Calculated properties

At the DFT (r2SCAN) level, Cu2PtRuO5 in P-1 shows a V/N of 11.2 Å^3/atom.
At the DFT (r2SCAN) level, Mn3Al in P63/mmc shows a bulk elastic modulus of 86 GPa.
At the derived from G0W0@HSE06 level, MgGaNOF6 in Ima2 shows a ΔEg (G₀W₀ − HSE06) of 3.80 eV.
According to DFT (r2SCAN), Li22Cu4O13 in C2/m has a bulk elastic modulus of 88 GPa.
At the r2SCAN+rVV10 level, YMg3AsP2 in C2/m shows a V/N of 22.5 Å^3/atom.
At the r2SCAN+rVV10 level, MgZrAs2Se6 in P-3m1 shows a density of 5.27 g/cm^3, an energy relative to the most stable decomposition products of 25 meV/atom and a cohesive energy per atom of 3.83 eV per atom.
According to DFT (r2SCAN), pentavanadium trisilicide (V5Si3) in P63/mcm (remark: the magnetic order is undecided) has a net magnetization of 0.24 μ_B/atom.
According to DFT (r2SCAN), LaCoSi2 in R-3m has a bulk elastic modulus of 122 GPa.
According to DFT (r2SCAN), CsPt2Ge2 in Fmmm has a heat of formation of -0.52 eV per atom.
At the DFT (r2SCAN) level, FeCoNi4 in Pmmm shows a shear elastic modulus of 98 GPa and a Young's modulus of 255 GPa.
At the r2SCAN+rVV10 level, GeSb2Se7 in P1 shows a heat of formation of -0.20 eV per atom.
At the r2SCAN+rVV10 level, Fe2ScSbS5 in P21 shows a net magnetization of 0.00 μ_B/atom.